Within r2SCAN on r2SCAN+rVV10 geometries, adsorbed atomic Cl on Mo(110), with half a layer of O in threefold hollows (2×1) (coverage 0.89 per nm²) is found to have an adsorbate-modified work function of 5.15 eV.